First-principles data

1. KSn2I4Br [I4/mcm]: HSE06 theoretical least direct gap 2.43 eV
2. Ag4TeSeS6 [Cm]: PBEsol theoretical least direct gap 0.43 eV
3. scheelite-type LaAsO4: HSE06 theoretical least direct gap 6.35 eV, density 5.79 g/cm³, energy above competing phases 9 meV/atom
4. Sr2CoSeO6 [Fm-3m]: HSE06 theoretical least direct gap 2.51 eV
5. RbAcO2 [R-3m]: HSE06 theoretical least direct gap 4.63 eV, density 6.70 g/cm³, energy above competing phases -105 meV/atom
6. ZnBeSe2 [Pmc21]: HSE06 theoretical least direct gap 3.42 eV, density 4.83 g/cm³, energy above competing phases 27 meV/atom
7. LiBC2 [Cmcm]: HSE06 theoretical least direct gap 0.50 eV
8. Rb2Li2ZrTe4 [C2/m]: HSE06 theoretical least direct gap 0.96 eV
9. Ca3SbN [R-3m]: HSE06 theoretical least direct gap 1.85 eV, theoretical band gap with spin-orbit coupling 1.75 eV
10. Ba2SiP4 [I-42d]: HSE06 theoretical least direct gap 1.93 eV
11. LuAlF6 [P312]: HSE06 theoretical least direct gap 10.04 eV
12. TlAlO2 [I-42d]: HSE06 theoretical least direct gap 3.69 eV